Simulation summary

Within HSE06@PBE, BaKI$_3$ (P4/mbm) is found to have a calculated band gap of 4.17 eV.